DFT results

HfNiBi (F-43m); r2SCAN; density: 12.39 g/cc; signed distance to the hull of all other phases (positive above): 163 meV per atom; cohesive energy: 4.68 eV/atom; electronic DOS g(E<sub>F</sub>): 0.56 per eV per atom